Calculated properties

With DFT (PBEsol), we obtain for Ag6AsPS8 (Pm, No. 6) (uniaxial [100] strain of -0.8%) an energy relative to the unstrained cell of 0.231 meV/atom and a uniaxial stress, positive in tension of -0.414 GPa. With HSE06 hybrid DFT, we obtain for CTi2 (P-3m1, No. 164) (remark: without LO-TO splitting) a top optical phonon of 641 cm-1. Calculations on CdTiWO6 (P312) with PET-OMAD-S+D3(BJ) (machine-learned potential) (remark: without LO-TO splitting) yield a top optical phonon of 785 cm-1. Calculations on Ga2TeSSe (Cc, No. 9) with DFT (PBEsol) yield a hole mass (harmonic mean over directions) of 0.429 m_e, a shear modulus (Hill average) of 14.84 GPa, a Young's modulus (Hill average) of 36.64 GPa, a highest zone-centre vibration of the computed cell of 349.9 cm⁻¹, a Poisson's ratio (Hill average) of 0.234 and a longitudinal speed of sound in a polycrystal of 3.096 km/s. Calculations on BeZn3Te4 (P-43m, No. 215) (biaxially strained by +1.5% in the (111) plane) with r2SCAN meta-GGA (remark: without LO-TO splitting) yield a top optical phonon of 409 cm-1. With DFT (PBEsol), we obtain for CaZnSi2 (R-3m, No. 166) (lattice fixed to that of CaZnGa2) a resistivity times mean free path, ρλ (in the basal plane) of 8.939 10⁻¹⁶ Ω m² and a resistivity times mean free path, ρλ (along c) of 30.03 10⁻¹⁶ Ω m². Calculations on GaAlBP3 (P3m1, No. 156) (biaxially strained by -0.75% in the (0001) plane) with AM05 yield an energy relative to the unstrained cell of 1.282 meV/atom and a mean in-plane stress, positive in tension of -1.558 GPa. Calculations on VSn2S5Se (P3m1, No. 156) with DFT (PBEsol) yield a density of states within about 0.2 eV of the Fermi level of 0.305 states/eV per atom, a spin polarisation near the Fermi level of 86.17 % and a largest spin moment on one atom of 1.542 μB. With PET-OMat-S (machine-learned potential), we obtain for Pt2RhAl (P4/mmm) a volume of 15 Å³/atom. Calculations on GaY2BP4 (Pm, No. 6) (lattice fixed to that of GaIn2BP4) with GW (G0W0 from HSE06) yield a calculated band gap of 0.7 eV. With DFT (PBEsol), we obtain for Al2SiSe (I-42d, No. 122) a volume of 23 Å³/atom. With DFT (PBEsol), we obtain for ZnHgSe2 (Cm) an energy of formation of -0.4 eV/atom. Calculations on Nb2W3 (R-3m) with PET-OMAD-S (machine-learned potential) yield a bulk modulus of 233 GPa. Calculations on ZrNbW2N2 (Amm2, No. 38) with MACE-MPA-0 (machine-learned potential) yield an energy of formation of -0.6 eV/atom. With HSE06 hybrid DFT, we obtain for TaCu (P4/nmm) an energy of formation of 0.2 eV/atom. With r2SCAN meta-GGA, we obtain for In2AlGaSe4 (I-42m, No. 121) a lowest optical phonon at the zone centre (negative if imaginary) of -47.34 cm⁻¹. Calculations on BaCuGaSn2 (I4mm, No. 107) with optB86b-vdW yield a volume of 25 Å³/atom. With HISS, we obtain for PdPt5Ag2 (Immm, No. 71) (uniaxial [001] strain of -1.6%) a volume of 15 Å³/atom. With PET-OMAD-S (machine-learned potential), we obtain for Ca4BiS2I (I4/mmm, No. 139) an energy of formation of -1.6 eV/atom. With TM, we obtain for InPbCrF6 (P3, No. 143) (remark: doubtful: it includes the strain energy of another functional's geometry) an energy of formation of -2.4 eV/atom. With DFT-LDA, we obtain for SrCaSi (F-43m) (remark: without LO-TO splitting) a top optical phonon of 206 cm-1. With r²SCAN0, we obtain for antiperovskite Ca3SnO (Pm-3m, No. 221) (uniaxial strain ∥ [111]: -4.5%, transverse dimensions constant) a calculated band gap of 1.1 eV. With MACE-MPA-0 (machine-learned potential), we obtain for V2SiO5 (I41/amd, No. 141) (uniaxial [001] strain of -1.5%) an energy relative to the unstrained cell of 1.266 meV/atom and a uniaxial stress, positive in tension of -2.316 GPa. With SevenNet-l3i5 (machine-learned potential), we obtain for SnGe5 (P3m1, No. 156) a lowest optical phonon at the zone centre (negative if imaginary) of 45.01 cm⁻¹.